Simulation summary

[r2SCAN+D3(BJ)-ATM+SOC] Cd2Zn4S3Te3 in P3m1, neutral S vacancy defect (next to 1 Cd and 3 Zn), supercell size: 48 atoms, reference: pure elements (remark: doubtful: it includes the strain energy of another functional's geometry): formation enthalpy = 3.37 eV
[PBEsol] tin zinc selenide (SnZnSe2) in Pmmn, neutral H at an interstitial site, supercell size: 32 atoms, reference: pure elements: formation enthalpy = 1.39 eV
[MACE-MPA-0 (machine-learned potential)] titanium indium tin carbide (Ti4InSnC2) in P-6m2, neutral Ti on the In site, supercell size: 32 atoms, reference: pure elements: formation enthalpy = 0.96 eV
[PBEsol] ordered Si1.5Ge0.5C in Pmn2_1, neutral Si on the Ge site, supercell size: 24 atoms, reference: pure elements: formation enthalpy = -0.16 eV
[PBEsol] HfZrCTe in P6_3mc, neutral Te vacancy defect, supercell size: 32 atoms, reference: pure elements: formation enthalpy = 2.92 eV
[PBEsol] Ag6Zn6Sn intermetallic in C2/m, neutral Ag vacancy defect (site 1 of 3), supercell size: 26 atoms, reference: pure elements: formation enthalpy = 0.77 eV
[BEEF-vdW] calcium palladium copper arsenide (Ca2Pd4CuAs3) in P-4m2, neutral Ca on the Pd site (site 2 of 3), supercell size: 30 atoms, reference: pure elements (remark: doubtful: it includes the strain energy of another functional's geometry): formation enthalpy = -0.15 eV
[r2SCAN] Sr2Au2Sb in C2/m, neutral Au interstitial, 30-atom cell, from the pure elements: formation enthalpy = 0.57 eV
[SOGGA] B8N3P4As in Pmm2, neutral B vacancy (site 2 of 6), 64-atom cell, from the pure elements (remark: doubtful: it includes the strain energy of another functional's geometry): formation enthalpy = 1.93 eV
[LDA] ordered Sc0.625In0.25Ga0.125N in Cm, neutral In on the Sc site (site 3 of 5), supercell size: 32 atoms, reference: pure elements (remark: doubtful: it includes the strain energy of another functional's geometry): formation enthalpy = 4.80 eV
[r2SCAN] Ag9Al2Sn intermetallic in P4/mmm, neutral Ag vacancy defect (site 1 of 4), supercell size: 24 atoms, reference: pure elements: formation enthalpy = 0.60 eV
[HSE06+D3(BJ)] ordered HfS1.5Se0.5 in Pm, neutral interstitial Se, supercell size: 24 atoms, reference: pure elements (remark: doubtful: it includes the strain energy of another functional's geometry): formation enthalpy = 1.56 eV